Simulation summary

RPBE predicts that an ultrathin sheet of AlNbN2Br2 (Pm, monoclinic) (1-layer slab) (remark: doubtful) has an E_vac − E_VBM of 5.57 eV.
PBE predicts that ordered Ge0.25Si0.75 (11-20) (R3m, rhombohedral) (3.9 Å thick hydrogen-passivated film) has an E_vac − E_VBM of 5.04 eV.
LDA gives zinc-blende Si0.5Ge0.5 (110) (4.0 Å thick hydrogen-passivated film) an E_vac − E_VBM of 5.06 eV.
HSE06@PBE gives GaAlO3 (11-20) (R3c, rhombohedral) (film thickness 4.9 Å) an E_vac − E_VBM of 8.14 eV.
PBE gives ScIn3Te4 (100) (I-42m, tetragonal) (film thickness 4.1 Å) an E_vac − E_VBM of 4.97 eV.
PBE gives an ultrathin sheet of BAs (boron monoarsenide) (P-6m2, hexagonal) (3-layer slab) an E_vac − E_VBM of 4.89 eV.
PBE predicts that the (11-20) surface of AlBAs2 (R3m) (7.4 Å film) has an E_vac − E_VBM of 5.11 eV.
PBE gives the (010) facet of LaYO3 (lanthanum yttriate) (C2/m, monoclinic) (film thickness 7.6 Å) an E_vac − E_VBM of 4.08 eV.
HSE06@PBE predicts that CsCl-type caesium auride (110) (Pm-3m, cubic) (film thickness 12.4 Å) has an E_vac − E_VBM of 3.89 eV. Experiment gives CsAu (Pm-3m) an ionisation energy of 4 eV (photoemission threshold).
HSE06@PBE predicts that ordered Ge0.5Si0.5O2 (010) (Cmmm, orthorhombic) (film thickness 9.2 Å) has an E_vac − E_VBM of 8.88 eV.
optB88-vdW gives a neutral Se vacancy (next to 3 Sb) in a sheet of GeSb2Se2Te2 (28-atom cell) (remark: doubtful) an E_vac − E_VBM of 5.99 eV.
r²SCAN+rVV10 predicts that a sheet of B2O3 (R-3c) (2 layers) has an E_vac − E_VBM of 7.50 eV.
HSE06@PBE gives SnSSe (110) (Imma, orthorhombic) (film thickness 5.3 Å) an E_vac − E_VBM of 6.34 eV.
PW91 gives the (11-20) facet of LuF3 (lutetium(III) fluoride) (P-3m1, trigonal) (film thickness 7.7 Å) an E_vac − E_VBM of 8.30 eV.
PBE+D3(BJ) gives an ultrathin sheet of SnZnTe2 (R3m, rhombohedral) (2-layer slab) (remark: doubtful) an E_vac − E_VBM of 5.60 eV.
PBE predicts that ordered Sn0.5Ge0.5O2 (001) (P2/c, monoclinic) (film thickness 10.1 Å) has an E_vac − E_VBM of 7.37 eV.